Computed values

Crystal & System & Theory & Remark & Result \\
\hline
(100) germanium with a 2×1 dimer reconstruction and every dimer atom singly I-terminated & etch step (*Ge)2(*GeI)GeI + I2(g) → (*Ge)(*GeI)GeI2 + *GeI (I2 breaking the Ge-Ge back bond), computational cell spanning 1.28 nm² in the surface plane & HSE06-D3(BJ)//r²SCAN+rVV10 & its k-points omit Γ, so the gap may be too wide & theoretical gap of the thin slab with its surface states (before the step) 1.51 eV; highest occupied level of the slab (before the step, relative to vacuum) -5.82 eV; lowest unoccupied level of the slab (before the step, relative to vacuum) -4.31 eV; theoretical gap of the thin slab with its surface states (with the products adsorbed) 1.34 eV \\
α-cristobalite SiO$_2$(101) surface with 4.9 single silanol groups/nm² & reaction O-AlMe2* + MeNH2 → O-AlMe(NHMe)* + CH4 (co-reactant's ligand exchange; following O-H* + AlMe3 → O-AlMe2* + CH4; the grafted Al is bonded to one O and one OH of the surface), calculated in a cell of 1.63 square nanometers & r²SCAN+rVV10 & - & theoretical gap of the thin slab with its surface states (before the step) 5.11 eV \\